Crystal	Case	Method	Remark	Result
the third intermediate in the aqueous cleavage of the Si-N bond of Si(OSiH3)3-NHSiH3 (a cluster model of silicon oxynitride) by water	3 further explicit waters, in pure water, associative path; at this point: adduct	B3LYP-D4/C-PCM	-	distance between the central Si and the leaving N 2.059 Å
zincblende Si0.5Ge0.5	Mn_i, atomically ordered alloy, net magnetization 4 μB/cell (q = +1), 3 μB/cell (q = 0)	HSE06 + one-dimensional multiphonon theory	the spin is unsure; from an extrapolated curve; near or past the s-wave limit, so it only shows fast capture; such values missed their lab check badly, and real capture can be far faster	σ_n(T = 300 K) for direct multiphonon capture of an electron at a defect of charge +1 3.3e-13 cm²; σ_n(T = 150 K) for direct multiphonon capture of an electron at a defect of charge +1 8e-13 cm²; σ_n(T = 450 K) for direct multiphonon capture of an electron at a defect of charge +1 1.9e-13 cm²; electron capture coefficient C_n at 300 K by direct multiphonon capture, initial charge state +1 6.7e-06 cm³/s; local Arrhenius activation energy of the electron-capture cross-section σ_n at about 300 K, trap charge +1 before capture -0.03 eV
unsupported monoclinic θ-Al2O3(100) film (C2/m, 6 cation layers)	indexed using lattice parameters 11.8, 2.9 and 5.6 Å, 2×1 simulation cell, 2 NH3 per 33 Å² added to each of the two surfaces	r²SCAN+rVV10	not checked against measurements; some molecules are loosely bound and turn easily; sensitive to the arrangement of H; the k-mesh can miss a band edge	EA (bulk band edge, mean of both faces) -0.59 eV
bare (100) face of TiN	reaction Ru(dmbd)(CO)3 → Ru(dmbd)(CO)2* + CO* (Ru(dmbd)(CO)3 = tricarbonyl(2,3-dimethylbutadiene)ruthenium) at a full inhibitor layer of acetylacetone (enol) (bound by Hacac → C5H7O2* + ½ H2; 3.4 per nm²), less one molecule per cell,, 1.78 nm² slab cell, gas phase at 10 Pa	transition-state theory on optB88-vdW//r²SCAN+rVV10	not checked against measurements; its electronic state is in doubt; with estimated vibrations	Arrhenius parameter E_a for the rate constant from the adsorbed state at 250 °C 1.16 eV; decadic logarithm of the rate coefficient in s⁻¹ for reaction out of the adsorbed state at 250 °C 0.6; log10 of the forward rate per site in s⁻¹ at 250 °C, ignoring the reverse reaction -9.0